Simulation summary

With HSE, we obtain for wurtz-stannite AgCd2GaS4 an optical permittivity ε_opt of 5.34, a refractive index (RI) of 2.31, a birefringence Δn of 0.031, a sub-gap reflectivity R of 0.157 and an αel of 26.5 Å³ per formula unit.
Calculations on H3 Na1 Ni1 in Pm-3m, cubic with r2SCAN+U and HSE06 yield an optical permittivity ε_opt of 6.72, an ionic dielectric constant ε_ion of 2.45, a refractive index (RI) of 2.59, a birefringence Δn of 0.000, a sub-gap reflectivity R of 0.196 and an αel of 6.25 Å³ per formula unit.
Calculations on Cs2AgBiBr6 in Fm-3m with r2SCAN and r2SCAN+rVV10 (remark: has imaginary modes) yield an optical permittivity ε_opt of 4.60, an ionic dielectric constant ε_ion of 6.74, a refractive index (RI) of 2.15, a birefringence Δn of 0.000, a sub-gap reflectivity R of 0.133 and an αel of 46.2 Å³ per formula unit.
With HSE, we obtain for Mn1 O6 Sc2 Sn1 in R3, rhombohedral an optical permittivity ε_opt of 4.02, a refractive index (RI) of 2.01, a birefringence Δn of 0.049, a sub-gap reflectivity R of 0.112 and an αel of 14.2 Å³ per formula unit.
With r2SCAN and r2SCAN+rVV10, we obtain for In1 Se1 Te1 in P21/c, monoclinic an optical permittivity ε_opt of 12.7, an ionic dielectric constant ε_ion of 9.34, a refractive index (RI) of 3.56, a birefringence Δn of 1.228, a sub-gap reflectivity R of 0.315 and an αel of 17.5 Å³ per formula unit.
Calculations on O4 Sb1 Y1 in C2/c, monoclinic with HSE yield an optical permittivity ε_opt of 3.86, a refractive index (RI) of 1.96, a birefringence Δn of 0.090, a sub-gap reflectivity R of 0.106 and an αel of 8.67 Å³ per formula unit.
With HSE, we obtain for Cs1 Fe1 O8 Se2 in P-3m1, trigonal an optical permittivity ε_opt of 2.83, a refractive index (RI) of 1.68, a birefringence Δn of 0.083, a sub-gap reflectivity R of 0.065 and an αel of 19.6 Å³ per formula unit.
With r²SCAN, we obtain for Ba1 F7 Ta1 in Pa-3, cubic an optical permittivity ε_opt of 2.51, an ionic dielectric constant ε_ion of 7.49, a refractive index (RI) of 1.59, a birefringence Δn of 0.000, a sub-gap reflectivity R of 0.051 and an αel of 9.73 Å³ per formula unit.